Simulation summary

| compound | case | functional | remark | reaction energy per O atom for H2O(g) → O* + H2(g), negative if exothermic [eV] |
|---|---|---|---|---|
| a layer of atomic O on the Cu(111) surface | 9.9 O atoms/nm² | RPBE on rescaled rev-vdW-DF2 geometries | the same calculation in rev-vdW-DF2 missed its lab check on pure metals; the layer reconstructs the surface, and other reconstructions may be lower; metastable, as a structure with a displaced host atom lies over 1 eV lower | 1.56 |
| a layer of atomic O on the Ni/Si-terminated NiSi(010) surface | axes b < a < c, 10.4 O atoms/nm² | rev-vdW-DF2 | this method missed its lab check on pure metals | -1.18 |
| atomic O adsorbed as a layer on the Si- and Ti-terminated (210) face of TiSi | axes b < c < a, 5.1 O atoms/nm² | RPBE on rescaled rev-vdW-DF2 geometries | the same calculation in rev-vdW-DF2 missed its lab check on pure metals | -1.11 |
| Ru(10-11) covered with a layer of atomic O | θ_O = 15.1 atoms/nm² | BEEF-vdW on rescaled rev-vdW-DF2 geometries | the same calculation in rev-vdW-DF2 missed its lab check on pure metals | 0.50 |
| layer of atomic O on the Si-terminated hexagonal MoSi2(10-11) surface | θ_O = 9.8 atoms/nm² | r²SCAN+rVV10 on rescaled rev-vdW-DF2 geometries | the same calculation in rev-vdW-DF2 missed its lab check on pure metals; the layer reconstructs the surface, and other reconstructions may be lower | -1.46 |
| layer of atomic O on the ferromagnetic Ni(111) surface | θ_O = 4.2 atoms/nm² | RPBE on rescaled rev-vdW-DF2 geometries | the same calculation in rev-vdW-DF2 missed its lab check on pure metals | 0.34 |
| Pd(111) covered with a layer of atomic O | θ_O = 5.0 atoms/nm² | BEEF-vdW on rescaled rev-vdW-DF2 geometries | the same calculation in rev-vdW-DF2 missed its lab check on pure metals | 1.26 |